Simulation summary

| Compound | Symmetry | Case | Theory | Remark | Result |
|---|---|---|---|---|---|
| alpha-quartz SiO<sub>2</sub> | P3<sub>2</sub>21 | S<sub>O</sub>-Al<sub>Si</sub> complex, lowest-energy configuration for each charge state | HSE06 | not checked against measurements | transition level above valence band (0/-1) 2.95 eV; pressure coefficient of the transition level's height above the valence band (0/-1) 49 meV/GPa; pressure coefficient of the transition level's depth below the conduction band (0/-1) 56 meV/GPa |
| ordered Hf<sub>0.5</sub>Zr<sub>0.5</sub>O<sub>2</sub> | Pc | Ti<sub>Hf</sub>-F<sub>O</sub> complex, chemically ordered alloy, most stable configuration at every charge state | HSE06 | its two charges lie on unlike sites or axes; not checked against measurements | transition level above valence band (+1/0) 3.37 eV; pressure coefficient of the transition level's height above the valence band (+1/0) 16 meV/GPa; pressure coefficient of the transition level's depth below the conduction band (+1/0) -5 meV/GPa |
| rutile (TiO<sub>2</sub>) | - | Cu<sub>Ti</sub> center, spin state with total moment 4 μB for defect charge +1 and 3 μB for defect charge 0 | DD-r2SCAN | the same atoms are lower as another defect; depends on the cell's size; the host itself traps this carrier about as well | transition level above valence band (+1/0) 0.48 eV; transition level below conduction band (+1/0) 3.00 eV |
| InAl3P4 | P-43m | Ag on In's site, an ordered alloy | HSE06 | less sure for a partly filled d or f shell; the host's gap may be too narrow | transition level above valence band (+1/0) 0.21 eV; transition level below conduction band (+1/0) 2.20 eV; transition level above valence band (0/-1) 0.73 eV; transition level below conduction band (0/-1) 1.67 eV; transition level above valence band (-1/-2) 1.22 eV; transition level below conduction band (-1/-2) 1.18 eV |
| tetragonal rutile SnO<sub>2</sub> | - | Cd<sub>Sn</sub> center, lowest-energy configuration for each charge state | HSE06 | not checked against measurements | transition level above valence band (-1/-2) 1.33 eV; pressure coefficient of the transition level's height above the valence band (-1/-2) 25 meV/GPa; pressure coefficient of the transition level's depth below the conduction band (-1/-2) 30 meV/GPa |
| MgAl<sub>2</sub>O<sub>4</sub> spinel | Fd-3m | Mn<sub>i</sub> center | HSE06 | a lower state may be missing; less sure for a partly filled d or f shell; the host's gap may be too narrow; this method missed its lab check | transition level above valence band (+1/0) 6.56 eV; transition level below conduction band (+1/0) 0.63 eV |
| alpha-Al<sub>2</sub>O<sub>3</sub> | R-3c | La<sub>Al</sub>-Hf<sub>Al</sub> complex, lowest-energy configuration for each charge state | r2SCAN | not checked against measurements | transition level above valence band (+1/0) 5.76 eV; pressure coefficient of the transition level's height above the valence band (+1/0) 10 meV/GPa; pressure coefficient of the transition level's depth below the conduction band (+1/0) 39 meV/GPa |
| ordered In<sub>0.25</sub>Al<sub>0.75</sub>As | P-43m | Cl<sub>As</sub> center, alloy with an ordered atomic arrangement | DD-RSH-CAM | - | transition level above valence band (+2/0) 1.27 eV; transition level below conduction band (+2/0) 0.99 eV |
| Se vacancy filled by CH<sub>3</sub> in a freestanding 2H-MoSe<sub>2</sub> monolayer | - | - | rev-vdW-DF2 | the same atoms are lower as another defect; such values missed their lab check | transition level above valence band (+1/0) 0.85 eV; transition level below conduction band (+1/0) 0.65 eV; transition level relative to the vacuum level (+1/0) -4.69 eV; transition level above valence band (0/-1) 1.65 eV; transition level below conduction band (0/-1) -0.16 eV; transition level relative to the vacuum level (0/-1) -3.88 eV |
| AlN | - | Zn<sub>Al</sub>-Y<sub>Al</sub> complex, lowest-energy configuration for each charge state | DD-r2SCAN | its two charges lie on unlike sites or axes; not checked against measurements | transition level above valence band (0/-1) 1.58 eV; pressure coefficient of the transition level's height above the valence band (0/-1) 6 meV/GPa; pressure coefficient of the transition level's depth below the conduction band (0/-1) 38 meV/GPa |
| Al7BN8 | Cm | Gd on B's site, an ordered alloy | DD-RSH-CAM | the carriers may be the host's own; 4f levels left out | transition level above valence band (+1/0) 0.37 eV; transition level below conduction band (+1/0) 5.52 eV |
| densified glassy SiO<sub>2</sub> with a single Ir interstitial | - | cell average, taking the minimum-energy configuration from each cell | r2SCAN | not checked against measurements; the glass is a bond-switching model | transition level above valence band (+3/+2) 0.07 eV; transition level above valence band (+2/+1) 1.65 eV; transition level above valence band (+1/0) 2.30 eV; transition level above valence band (0/-1) 3.94 eV |
| YAl<sub>3</sub>N<sub>4</sub> | Cm | Ce<sub>Al</sub> center, atomically ordered alloy, substitution at the 2a Wyckoff site, 4 neighbouring N atoms, average site–N distance 1.96 Å | DD-RSH-CAM | less sure for a partly filled d or f shell; a charge may not be stable; not checked against measurements | transition level above valence band (0/-3) 4.08 eV; transition level below conduction band (0/-3) 0.18 eV |
| Si | - | Na<sub>i</sub>-Pt<sub>Si</sub> complex, lowest-energy configuration for each charge state | DD-r2SCAN | the spin is unsure | transition level above valence band (0/-1) 0.90 eV; pressure coefficient of the transition level's height above the valence band (0/-1) -3 meV/GPa; pressure coefficient of the transition level's depth below the conduction band (0/-1) -14 meV/GPa |
| zircon-type HfSiO<sub>4</sub> | - | Cu<sub>Hf</sub> center, spin state with total moment 2 μB for defect charge -1 and 1 μB for defect charge -2 | DD-r2SCAN | - | transition level above valence band (-1/-2) 2.14 eV; transition level below conduction band (-1/-2) 6.45 eV |
| MgZnSe2 | P-4m2 | Li on Zn's site, an ordered alloy | r2SCAN+rVV10 with HSE06 band edges + a polaron self-interaction correction | the host's gap may be too narrow; this method missed its lab check | transition level above valence band (0/-1) 0.53 eV; transition level below conduction band (0/-1) 2.41 eV |
| orthorhombic Sb<sub>2</sub>Se<sub>3</sub> | - | As<sub>i</sub> center | HSE06 | a lower state may be missing; this method missed its lab check | transition level above valence band (+3/+1) 0.72 eV; transition level below conduction band (+3/+1) 0.72 eV; transition level above valence band (+1/-1) 0.89 eV; transition level below conduction band (+1/-1) 0.55 eV |
| substrate-free 1L 2H-MoS<sub>2</sub> with one Re adatom | - | - | HSE06 | the same atoms are lower as another defect; such values missed their lab check | transition level above valence band (+2/+1) -0.45 eV; transition level below conduction band (+2/+1) 2.67 eV; transition level relative to the vacuum level (+2/+1) -6.82 eV; transition level above valence band (+1/0) 0.84 eV; transition level below conduction band (+1/0) 1.38 eV; transition level relative to the vacuum level (+1/0) -5.54 eV |
| β-Si<sub>3</sub>N<sub>4</sub> | - | H<sub>i</sub>-v<sub>N</sub> complex, N site type: 3 × Si at mean 1.74 Å, spin polarization 0 μB at q = -2 and 1 μB at q = -3 | HISS | this method missed its lab check | transition level above valence band (-2/-3) 6.33 eV; transition level below conduction band (-2/-3) 0.30 eV |
| luzonite Ga<sub>0.75</sub>Al<sub>0.25</sub>As | P-43m | Re<sub>Al</sub> center, alloy with an ordered atomic arrangement | HSE06 | spin-orbit coupling matters here, and is left out; less sure for a partly filled d or f shell | transition level above valence band (+1/0) 0.38 eV; transition level below conduction band (+1/0) 1.30 eV |
| ordered InAs<sub>0.25</sub>P<sub>0.75</sub> | P-43m | Ar<sub>i</sub> center, alloy with an ordered atomic arrangement | DD-RSH-CAM | the carriers may be the host's own; a lower state may be missing; this method missed its lab check | transition level above valence band (+2/0) 0.31 eV; transition level below conduction band (+2/0) 0.87 eV |
| an adatom of K on free-standing monolayer PdSe2 (pentagonal) | - | - | r2SCAN+rVV10 + SOC | such values missed their lab check | transition level above valence band (+1/0) 0.97 eV; transition level below conduction band (+1/0) 0.63 eV; transition level relative to the vacuum level (+1/0) -4.64 eV; transition level above valence band (0/-1) 1.76 eV; transition level below conduction band (0/-1) -0.15 eV; transition level relative to the vacuum level (0/-1) -3.85 eV |
| isolated Sr atom dissolved in sp²-bonded a-BN | - | cell average, taking the minimum-energy configuration from each cell | DD-PBE0 on r2SCAN geometries | not checked against measurements; the glass is a bond-switching model; a charge between them is left out, as it didn't stay on the guest | transition level above valence band (+2/0) 2.53 eV |
| Ge4Se3S | P-1 | Gd on Ge's site, an ordered alloy, on the 2i site with 1 S + 2 Se neighbours at a mean 2.53 Å | r2SCAN+rVV10 with HSE06 band edges + a hydrogenic model with r2SCAN's band mass | this method missed its lab check; 4f levels left out | transition level above valence band (+1/0) 1.44 eV; transition level below conduction band (+1/0) 0.01 eV |
| GaAl7N8 | Cm | Li on Ga's site, an ordered alloy | HSE06 | the host's gap may be too narrow | transition level above valence band (+1/0) 0.43 eV; transition level below conduction band (+1/0) 4.80 eV; transition level above valence band (0/-1) 1.03 eV; transition level below conduction band (0/-1) 4.20 eV; transition level above valence band (-1/-2) 1.78 eV; transition level below conduction band (-1/-2) 3.45 eV |
| orthorhombic PbZrO<sub>3</sub> | - | Ru<sub>i</sub> center | G₀W₀@r2SCAN + r2SCAN relaxation energies | a lower state may be missing; less sure for a partly filled d or f shell; the host's gap is unsure; not converged with the cell's size; not checked against measurements | transition level above valence band (+2/+1) 2.20 eV; transition level above valence band (+1/0) 2.60 eV; transition level above valence band (0/-2) 3.32 eV |
| ordered In<sub>0.5</sub>Al<sub>0.5</sub>P | P-4m2 | Pt<sub>i</sub> center | G₀W₀@r2SCAN + r2SCAN relaxation energies | a lower state may be missing; spin-orbit coupling matters here, and is left out; less sure for a partly filled d or f shell; a charge may not be stable; not converged with the cell's size; not checked against measurements | transition level above valence band (+2/+1) 0.10 eV |
| excess Ir atom in non-crystalline La<sub>2</sub>O<sub>3</sub> | - | cell average, taking the minimum-energy configuration from each cell | DD-PBE0 on r2SCAN geometries | not checked against measurements; a learned potential made the glass; charge or spin leaves the guest in some cells | transition level above valence band (+1/0) 3.59 eV |
| ordered AlSb<sub>0.125</sub>As<sub>0.875</sub> | F-43m | Zn<sub>Al</sub> center, ordered alloy, 16e, local environment 3As+1Sb, average bond 2.49 Å | HSE06 | may be too deep; not checked against measurements | transition level above valence band (0/-1) 0.41 eV; transition level below conduction band (0/-1) 1.26 eV |
| anosovite-type Ta<sub>3</sub>N<sub>5</sub> | - | Pd<sub>Ta</sub> center, Wyckoff 4c, CN = 6 (N), d<sub>avg</sub> = 2.08 Å | r2SCAN with HSE06 band edges | less sure for a partly filled d or f shell | transition level above valence band (+3/-1) 1.19 eV; transition level below conduction band (+3/-1) 1.08 eV |
| zinc-blende GaP | F-43m | vacancy of P, net spin 0 μB at charge -1 and 1 μB at charge -2 | DD-r2SCAN | one charge is never the lowest (negative U) | transition level above valence band (-1/-2) 2.08 eV; transition level below conduction band (-1/-2) 0.27 eV |
| rhombohedral Sb2Te3 | R-3m | Sr on Sb's site | HSE06 + a hydrogenic model with r2SCAN's band mass | an unsure finite-size correction; spin-orbit coupling matters here, and is left out; this method missed its lab check | transition level above valence band (0/-1) 0.00 eV; transition level below conduction band (0/-1) 0.47 eV |